- CuGd₂S₂Te₂O₁₄ (P1̄, #2), neutral O-site vacancy (site 7 of 7), cell size N_atoms = 42: PBEsol mean outward shift of the defect site's first shell of neighbours -0.249 Å, largest shift of a host atom 0.316 Å
- In₂AuNa₃ (Fd3̄m, #227), neutral antisite Au on the Na sublattice, cell size N_atoms = 24: LDA density of states within about 0.4 eV of the Fermi level 0.330 states/eV per atom
- VLaBaO₄ (Cmcm, #63): HSE06 (remark: doubtful: it includes the strain energy of another functional's geometry) energy of formation -3.0 eV per atom
- scheelite-type strontium molybdate, Ru replacing Sr, 1 of 4 replaced: PBEsol lattice constant a 5.320 Å, lattice constant c 11.51 Å, mean distance from the doped site to its 8 nearest neighbours 2.422 Å, change in volume per atom -5.472 %